pseudomorphic V on Mg(0001); r2SCAN+rVV10; lower principal misfit strain (positive if stretched) (against its own bcc (110)) 6.8 %; higher principal misfit strain (positive if stretched) (against its own bcc (110)) 30.8 %; biaxial misfit strain (positive if stretched) (against fcc (111) at the same volume per atom) 19.9 %